DFT results

| crystal | space group | system | theory | remark | result |
|---|---|---|---|---|---|
| Pt (platinum) | Fm-3m | freestanding 0.9 nm thick membrane with (111) surface orientation, made, 4-layer slab | RPBE on rescaled PBEsol geometries | this method missed its lab check on elements' work functions | electron work function 5.54 eV |
| pair of neutral Pb and Bi atoms in vacuum | - | interaction energy as a fraction of the bare internuclear repulsion, lowest state identified | scalar-relativistic r2SCAN | not checked against measurements | Coulomb screening factor for atoms 0.45 Å apart 0.0399; Coulomb screening factor for atoms 0.5 Å apart 0.0312; Coulomb screening factor for atoms 0.6 Å apart 0.0202; Coulomb screening factor for atoms 0.7 Å apart 0.0137; Coulomb screening factor for atoms 0.8 Å apart 0.00943; Coulomb screening factor for atoms 0.9 Å apart 0.00661 |